Simulation summary

Cd2PbGeP4 [I-4] by r2SCAN → transverse speed of sound in a polycrystal 2.456 km/s, elastic Debye temperature 280.0 K
CsPbIBr2 [Cmc21] by PBEsol → transverse speed of sound in a polycrystal 1.106 km/s, elastic Debye temperature 108.0 K
Ru8CoRhNi6 [Cm] by PET-OMat-S (machine-learned potential) → transverse speed of sound in a polycrystal 3.147 km/s, elastic Debye temperature 449.7 K
La2NiPdZn [Cm] by PBEsol → transverse speed of sound in a polycrystal 1.679 km/s, elastic Debye temperature 204.8 K
Yb2PdPt5 [I4/mmm] by r2SCAN → transverse speed of sound in a polycrystal 1.921 km/s, elastic Debye temperature 250.2 K
MgZnHg2STe3 [Amm2] by PET-MAD-S 1.6 (machine-learned potential) → transverse speed of sound in a polycrystal 1.559 km/s, elastic Debye temperature 166.4 K
WIrRhAl [I4/mmm] by PET-MAD-S 1.6 (machine-learned potential) → transverse speed of sound in a polycrystal 3.091 km/s, elastic Debye temperature 422.2 K
Ga6P5As [C2] by r2SCAN → transverse speed of sound in a polycrystal 3.594 km/s, elastic Debye temperature 432.1 K
Ti3Fe2Ru4Si3 [Imm2] by vdW-DF2 → transverse speed of sound in a polycrystal 3.757 km/s, elastic Debye temperature 521.1 K
Ca2MgHf9N3 [P-3m1] by SevenNet-0 (machine-learned potential) → transverse speed of sound in a polycrystal 2.598 km/s, elastic Debye temperature 323.2 K
Co5Ga4Ge [P4/mmm] by PBEsol → transverse speed of sound in a polycrystal 2.604 km/s, elastic Debye temperature 385.7 K
Sc6TeSe [Amm2] by SevenNet-l3i5 (machine-learned potential) → transverse speed of sound in a polycrystal 2.143 km/s, elastic Debye temperature 252.5 K
HfZr3Ni6 [Cm] by PET-OMat-S (machine-learned potential) → transverse speed of sound in a polycrystal 2.167 km/s, elastic Debye temperature 293.3 K
Cs2CaZn2Se2S2 [C2/m] by PBEsol → transverse speed of sound in a polycrystal 2.014 km/s, elastic Debye temperature 221.4 K
Fe4AsP3Se4 [P1] by MACE-MPA-0 (machine-learned potential) → transverse speed of sound in a polycrystal 3.960 km/s, elastic Debye temperature 531.3 K
Ga8P2As4BiSb [I-42m] by GFN1-xTB (tight binding) → transverse speed of sound in a polycrystal 2.236 km/s, elastic Debye temperature 252.1 K
CuAg3Si2Se6 [P1] by PET-OMat-S (machine-learned potential) → transverse speed of sound in a polycrystal 1.706 km/s, elastic Debye temperature 197.3 K
HgSb2S2Cl2 [C2/m] by PBEsol → transverse speed of sound in a polycrystal 1.276 km/s, elastic Debye temperature 142.6 K
Sr2SnSbP [Cm] by PET-OMat-S (machine-learned potential) → transverse speed of sound in a polycrystal 1.794 km/s, elastic Debye temperature 188.3 K
Ir2Rh3NiPt [P-1] by PET-OMat-S (machine-learned potential) → transverse speed of sound in a polycrystal 2.896 km/s, elastic Debye temperature 398.6 K
Cu9CoSb2 [P-3m1] by MACE-MPA-0 (machine-learned potential) → transverse speed of sound in a polycrystal 1.691 km/s, elastic Debye temperature 237.1 K
Sn2GeSe4 [C2/m] by PBEsol → transverse speed of sound in a polycrystal 1.662 km/s, elastic Debye temperature 189.3 K
HfZr3In4N8 [I4mm] by PET-MAD-S 1.6 (machine-learned potential) → transverse speed of sound in a polycrystal 3.766 km/s, elastic Debye temperature 537.2 K
Y2Au2ZnHg2 [Cm] by PET-MAD-S 1.6 (machine-learned potential) → transverse speed of sound in a polycrystal 1.490 km/s, elastic Debye temperature 179.2 K